Computed values

Crystal  Space group  System  Theory  Remark  Result  lab value
AgAlTe₂ (silver aluminum ditelluride)  I4̄2d  substitutional Sn impurity at the Al site (Sn(Al)), dopant: Sn, 25%  r2SCAN  -  calculated largest gap near EF 0.393 eV; calculated E_LUMO − E_HOMO 0.000 eV  undoped AgAlTe2 (chalcopyrite, I-42d): band gap 2.2 eV
Ge3Si7  Cm  In substituting for Ge (site 2 of 3), 11.1% In  PBE  doubtful: the k-points may have missed a band edge, or a crossing of bands  calculated largest gap near EF 0.324 eV  Si0.70Ge0.30 (alloy, amorphous): optical gap 1.5 eV (film, hydrogenated (a-Si1-xGex:H))
W2MoS6  P1  -  PBE+D3(BJ)  doubtful: the k-points may have missed a band edge, or a crossing of bands  calculated largest gap near EF 0.939 eV; calculated E_LUMO − E_HOMO 0.939 eV  -
Ta₂O₅ (tantalum(V) oxide)  Cmmm  substitutional N impurity at the O site (N(O)) (site 3 of 3), dopant: N, 5%  HSE06@PBE  doubtful  calculated largest gap near EF 2.455 eV  Ta2O5 (phase not stated): band gap 4.0 eV (n-type)
SnSi₇  P4̄m2  neutral Sn on the Si site (Sn(Si)) (site 2 of 4), 32-atom supercell  HSE06  -  calculated largest gap near EF 0.567 eV; calculated E_LUMO − E_HOMO 0.567 eV  -
GaAlN₂  Pmc2₁  substitutional B impurity at the Ga site (B(Ga)), 1/8 substitution  RPBE  -  calculated largest gap near EF 3.150 eV; calculated E_LUMO − E_HOMO 3.150 eV  -
phenacite-type trigermanium tetranitride  -  -  PBE+D3(BJ)  -  calculated largest gap near EF 2.195 eV; calculated E_LUMO − E_HOMO 2.195 eV  -
InAl₃N₄  P3m1  -  PBEsol  -  calculated largest gap near EF 1.171 eV; calculated E_LUMO − E_HOMO 1.171 eV  -
Mg₂ZnO₃  P2₁/m  neutral missing O atom (v(O)) (next to 5 Mg and 1 Zn), 24-atom supercell  PBE0@PBE  -  calculated largest gap near EF 3.719 eV; calculated E_LUMO − E_HOMO 3.719 eV  -
GaAl₅N₆  Cm  neutral Ga on the Al site (Ga(Al)) (site 2 of 5), 36-atom supercell  LDA  -  calculated largest gap near EF 3.801 eV; calculated E_LUMO − E_HOMO 3.801 eV  -
Hg₂SO₄ (mercurous sulphate)  P2/c  neutral missing S atom (v(S)), 28-atom supercell  HSE06@PBE  doubtful  calculated largest gap near EF 2.040 eV  -
HfZr₃O₈  Amm2  -  SCAN  -  calculated largest gap near EF 4.670 eV; calculated E_LUMO − E_HOMO 4.670 eV  -
TlAg₂I₃  Cmcm  substitutional Se impurity at the I site (Se(I)) (2-fold site), 1/12 substitution  PW91  -  calculated largest gap near EF 1.742 eV; calculated E_LUMO − E_HOMO 0.222 eV  -
zinc-blende copper monochloride  -  substitutional S impurity at the Cl site (S(Cl)), 1/16 substitution  PBEsol+D3(BJ)  -  calculated largest gap near EF 1.042 eV; calculated E_LUMO − E_HOMO 0.000 eV  undoped CuCl (F-43m): band gap 3.5 eV (direct, approximate)
SnGeO4  P21/c  -  PBE  -  calculated largest gap near EF 0.635 eV; calculated E_LUMO − E_HOMO 0.635 eV  -
K₂NaAlF₆ (dipotassium sodium aluminum hexafluoride)  Fm3̄m  substitutional Li impurity at the Na site (Li(Na)), 1/4 substitution  HSE06@PBE  -  calculated largest gap near EF 9.665 eV; calculated E_LUMO − E_HOMO 9.665 eV  -